- Cd2AuGaTe4 [I-42m], temperature: 300, bands: hse06, carriers: electrons, doping: 19: phonons at Γ and the response to a field (r2SCAN+rVV10) εs (AMSET input) 14.0, effective polar optical phonon energy 16 meV
- HgMg2Te3 [I-4m2], temperature: 900, bands: hse06, carriers: holes, doping: 19: phonons at Γ and the response to a field (r2SCAN) εs (AMSET input) 11.1, effective polar optical phonon energy 15 meV
- Te3S [P3_121], temperature: 600, bands: hse06, carriers: electrons, doping: 19: phonons at Γ and the response to a field (r2SCAN+rVV10) εs (AMSET input) 23.8, effective polar optical phonon energy 13 meV
- I-WCu2Se4, temperature: 600, bands: hse06, carriers: holes, doping: 19: phonons at Γ and the response to a field (r2SCAN) εs (AMSET input) 6.9, effective polar optical phonon energy 25 meV